Simulation summary

RPBE on rescaled r2SCAN geometries predicts that a free-standing 0.66 nm thick (101) film of Pt2Si (I4/mmm) (6-atomic-layer slab, both surfaces Pt-terminated, unrelaxed spacing of 0.82 Å to the subsurface Si layer, T = 300 K, transport along [010]) (remark: not checked against measurements) has a conductance per unit width in the ballistic limit of 4.15 G₀/nm, an area-specific ballistic conductance G_bal/A of 0.483 ×10¹⁵ S/m², a ratio of ballistic conductance per cross-sectional area to that of the bulk of 0.988 and a σ/σ_bulk (same constant τ) of 0.925.

DD-PBE0 on HSE06 geometries predicts that the magnesium-tantalum pair (MgHf–TaHf) in monoclinic HfO2 (P2_1/c) (charge 0, spin 1/2, about C1 symmetry, nucleus: Mg with 6 O at 2.01 to 2.25 Å, part of the defect, 2.16 Å from the atom with the most spin) (remark: this charge is never the stable one) has a ²⁵Mg nuclear quadrupole coupling constant of 4.23 MHz and a spin density integrated over the atom's Voronoi cell of -0.003 electrons.

DFT (PBEsol) predicts that the band of the O-H stretch of OH bonded to Hf and Sn (one mode per cell) at the reacting site after the step Sn-O-H* + HfCl4 → Sn-O-HfCl3* + HCl (earlier: SnCl4 binds at O-H and loses Cl as HCl, then H2O replaces the grafted group's Cl with OH, releasing HCl (three times)) on low-cristobalite SiO2(101) (single-silanol coverage: 4.9 nm⁻²) (1.6 nm² per periodic cell) (remark: such values missed their lab check in r2SCAN+rVV10; the product may have lower forms) has a band position (harmonic approximation) of 3674 cm^-1.

r2SCAN+rVV10//rev-vdW-DF2 predicts that the reaction WO2Cl2(g) + 1/4 (CH3)3CNH2(g) → W(s) + CO2(g) + 2 HCl(g) + 1/4 NH3(g) (remark: this method missed its lab check, putting depositions too far uphill) has a reaction energy without zero-point or thermal corrections of 2.15 eV, a Gibbs free energy of reaction at 200 °C and 1 bar partial pressure of each gas of 0.77 eV, a Gibbs free energy of reaction at 300 °C and 1 bar partial pressure of each gas of 0.52 eV and a Gibbs free energy of reaction at 400 °C and 1 bar partial pressure of each gas of 0.27 eV.

HSE06 (partly with r2SCAN force constants) + T-matrix and Boltzmann transport predicts that gadolinium incorporated on the zinc sublattice (GdZn) in ZnInGaO4 (R3m) (ordered structure, charge state +1, phonon-carrier scattering neglected, directionally averaged) (remark: the same calculation in r2SCAN missed its lab check on dopants that give free carriers; the defect's scattering is probably a little low; the real, disordered material conducts heat much less well) has a defect concentration for a 10% reduction in lattice thermal conductivity at 300 K of 1.5e+19 cm⁻³ and a defect concentration for a 50% reduction in lattice thermal conductivity at 300 K of 3.7e+20 cm⁻³.

hybrid DFT (HSE06) gives osmium incorporated on the titanium sublattice (OsTi) in antiferrodistortive SrTiO3 (charge +3, spin 1/2, about C1 symmetry, nucleus: O with 1 Os at 1.82 Å, 1 Ti at 2.21 Å and 2 Sr at 2.75 to 2.80 Å, 1.82 Å from the atom with the most spin) (remark: some of the distortion may be the host's own) an oxygen-17 hyperfine interaction tensor eigenvalue closest to zero of -2.36 MHz, a ¹⁷O A-tensor eigenvalue of intermediate magnitude of 4.08 MHz, a principal component of A(¹⁷O) with the largest absolute value of 4.59 MHz and a core-polarization contribution to the ¹⁷O isotropic hyperfine coupling constant of -4.03 MHz.

RPBE gives an O vacancy near the interface of monoclinic HfO2(001) on amorphous SiO2 (0.5 Å into the monoclinic HfO2 from interface 2, total charge 0, reaction: the O vacancy + H2 → 2 H on its cations) (remark: one path at one site in one model; the start is hardly a minimum; not checked against measurements) a ΔE‡ (forward) of 0.00 eV and a ΔE = E_final − E_initial of -2.23 eV.

DFT (r2SCAN) predicts that the tungsten-yttrium pair (WHf–YZr) in ordered Hf0.5Zr0.5O2 (Pc) (polar orthorhombic phase, Hf and Zr in alternate (001) planes, charge +1, atom: O with 1 W at 1.90 Å, 1 Y at 2.22 Å and 1 Zr at 2.23 Å, 1.9 Å from the defect) has a ground-state q_Bader(O) of -1.20 e and an O Bader charge variation ΔQ with respect to the perfect lattice of 0.12 e.